Task: estimate the r2SCAN result for InPd₆Ni (P4/mmm, tetragonal).
Answer: energy of formation -0.2 eV per atom

Task: estimate the HSE06 result for Sn₃Ga₅Ba₂ (C2/c, monoclinic).
Answer: calculated band gap 0.0 eV

Task: estimate the r2SCAN result for GaInZn₃O₆ (Cm, monoclinic).
Answer: mean Bader charge (Zn) 1.31 e, mean Bader charge (In) 1.95 e, mean Bader charge (Ga) 1.95 e and mean Bader charge (O) -1.30 e

Q: What does r2SCAN shifted to the HSE06 gap give for RbNpV2O8 (C2/m)?
A: The refractive index at long wavelengths is 1.86, the electronic permittivity is 3.48, the refractive index at 589 nm is 1.92, the birefringence at long wavelengths is 0.033, the birefringence at 589 nm is 0.026 and the Abbe number is 20.